Simulation summary

Calculations on GaNi2Zr2Sb (space group I-42d) with HSE06 with spin–orbit coupling yield a thermopower S (undoped, a direction, 600 K) of -250 uV/K, a thermopower S (undoped, a direction, 900 K) of -198 uV/K, a c-axis Seebeck coefficient α_c (undoped, T = 600 K) of -360 uV/K and a c-axis Seebeck coefficient α_c (undoped, T = 900 K) of -313 uV/K.

Calculations on YSiTe3 (space group P-31m) with r2SCAN with spin–orbit coupling (remark: The undoped crystal's own electrons and holes change the coefficient by 10 μV/K or more up to 10¹⁸ per cm³ at 900 K, and the second set's often at heavier doping and lower temperature too. Those values hang on the gap, and on giving electrons and holes the same relaxation time. r2SCAN usually makes a gap too narrow. HSE06 gives these bands a gap of 1.21 eV) yield a thermopower S (undoped, a direction, 600 K) of -276 uV/K, a thermopower S (undoped, a direction, 900 K) of -240 uV/K, a c-axis Seebeck coefficient α_c (undoped, T = 600 K) of 676 uV/K and a c-axis Seebeck coefficient α_c (undoped, T = 900 K) of 564 uV/K.

With r2SCAN with spin–orbit coupling, we obtain for antiperovskite AlY3C (remark: The undoped crystal's own electrons and holes change the coefficient by 10 μV/K or more up to 10²⁰ per cm³ at 300 K, up to 10²¹ at 600 K and up to 10²¹ at 900 K, and the second set's often at heavier doping and lower temperature too. Those values, of which some even have their sign reversed, hang on the overlap, and on giving electrons and holes the same relaxation time. r2SCAN can close a real gap. HSE06 gives these bands no gap) a Seebeck coefficient α at 300 K without doping of -34 uV/K, a Seebeck coefficient α at 600 K without doping of -27 uV/K and a Seebeck coefficient α at 900 K without doping of -22 uV/K.

With r2SCAN with spin–orbit coupling, we obtain for TiCuAgTe3 (space group C2/m) (remark: The undoped crystal's own electrons and holes change the coefficient by 10 μV/K or more up to 10¹⁹ per cm³ at 300 K, up to 10²⁰ at 600 K and up to 10²⁰ at 900 K, and the second set's often at heavier doping and lower temperature too. Those values hang on the gap, and on giving electrons and holes the same relaxation time. r2SCAN usually makes a gap too narrow. HSE06 gives these bands a gap of 0.46 eV) an undoped Seebeck coefficient along the third-best conducting direction at 300 K of 82 uV/K, an undoped Seebeck coefficient along the third-best conducting direction at 600 K of 51 uV/K and an undoped Seebeck coefficient along the third-best conducting direction at 900 K of 37 uV/K.